First-principles data

formula & system & theory & magnetic moment of the Mn solute [μB] \\
\hline
Mn_Ru substitution at the Σ3 (112)[1-10] STGB in CsCl-type RuAl & solute coverage of 2.29 nm⁻² & LDA & 2.87 \\
Mn at the grain boundary of a Σ7 (321)[-111] symmetric tilt bicrystal of fcc Ir & substitutional (Ir replaced), solute loading 3.62 atoms per nm² & GGA-PBEsol & 2.76 \\